{"formula": "Sr2CdZnO2S2", "sg": "P3m1", "xc": "DFT-r2SCAN", "in-plane (ab) electron effective mass [mₑ]": 0.25, "effective electron mass in the c direction [mₑ]": 0.39}
{"formula": "CaAl2Si2-type BaCd2As2", "sg": "P-3m1", "xc": "r2SCAN+rVV10", "in-plane (ab) electron effective mass [mₑ]": 0.094, "effective electron mass in the c direction [mₑ]": 4.0}